hexagonal Fe6Ge2B [P-62m, hexagonal], elements: metals by r²SCAN -> energy of the cheapest swap of two unlike atoms 1.43 eV
tetragonal ScTiFe4Ge2 [P4/mmm, tetragonal] by r²SCAN -> bulk modulus 122 GPa
scheelite-type ZrSiO4(001) surface by r²SCAN -> ionization potential 7.71 eV
hcp Ir by r²SCAN -> bulk modulus 376 GPa [measured: Ir (fcc, Fm-3m): bulk modulus = 370 GPa]
Hf11N15 [C2/m], (10-1) surface by r²SCAN -> surface energy 1.24 J/m²
Sn2TeBr2 [R-3m] by HSE06+D3 -> formation energy -0.56 eV per atom
monoclinic Cs2GeSe3 [C2/m, monoclinic] by r²SCAN -> net magnetic moment 0.00 μB per atom
monoclinic Li8Cd4Sn4S15 [Pm, monoclinic] by r²SCAN -> density 3.38 g/cm³, cohesive energy 3.38 eV/atom